First-principles data

* CoPAs$_2$Cl$_2$ [C2, #5], two-dimensional (2D) nanosheet, 2-layer-thick film: DFT-LDA work function 4.86 eV
* Ni$_3$TeP$_3$Cl$_3$ [R3, #146]: PBE+D3(BJ) lattice constant a 5.819 Å, lattice constant c 20.09 Å, density 4.254 g/cm³, mean distance to the nearest neighbour 2.255 Å, mean spacing of the layers 6.696 Å
* Li$_3$Mo$_2$AlO$_6$(100) surface [C2/m, #12], 9.0 Å slab: DFT (PBE) work function 4.00 eV
* Ag$_5$PdSn$_2$ [Pmm2, #25]: r2SCAN meta-GGA density of states within about 0.4 eV of the Fermi level 0.300 states/eV per atom
* Hf$_2$ZrCN$_2$ [I4mm, #107]: r2SCAN meta-GGA lattice constant a 3.232 Å, lattice constant c 13.79 Å, density 11.26 g/cm³, mean distance to the nearest neighbour 2.267 Å, shortest distance between two atoms 2.230 Å
* In$_6$AsP$_2$Sb$_3$ [P31m, #157]: PET-OMAD-S (machine-learned potential) longitudinal speed of sound in a polycrystal 3.757 km/s, transverse speed of sound in a polycrystal 1.975 km/s, elastic Debye temperature 210.9 K
* rocksalt HfN(001) surface, 11.3 Å slab: DFT (PBE) work function 2.16 eV [experiment: HfN (Fm-3m): work function 3.7 eV]
* TiSi, (001) film, about 10 Å thick: PW91 density of states within about 0.2 eV of the Fermi level 0.846 states/eV per atom
* Hg$_3$AsSe$_3$SI [P6$_3$mc, #186], two-dimensional (2D) nanosheet, 1-layer: PBEsol+D3(BJ) (remark: doubtful) electron affinity 3.66 eV
* rocksalt ScN(110) surface [Fm$\bar{3}$m, #225], 7.9 Å slab: DFT (PBE) density of states within about 0.2 eV of the Fermi level 0.113 states/eV per atom
* SrAu$_2$As$_2$(100) surface [P4/nmm, #129], 4.5 Å slab: revPBE+D3(BJ) (remark: doubtful: it includes the strain energy of another functional's geometry) surface energy 1.01 J/m²
* Chevrel-phase Mo6InSe8 [R-3], S substituting for Se (3-fold site), 1 in 16: SevenNet-l3i5 (machine-learned potential) substitution energy -0.38 eV